Calculated properties

At the r2SCAN+rVV10 level, an orthorhombic (Pca2_1) Hf₀.₅Zr₀.₅O₂(001) ferroelectric capacitor with W(110) electrodes at zero bias (8 cation planes, ordered alloy, bcc W strained to fit, abrupt single-domain slab, polarization taken from cubic fluorite, bottom to top, H interstitial sitting between cation planes 2 and 3 from the bottom, one per 79 Å², neutral cell) (remark: not checked against measurements) shows a relaxed separation between the added H and the closest O of 0.97 angstrom and a relaxed separation between the added H and the closest Hf of 2.42 angstrom.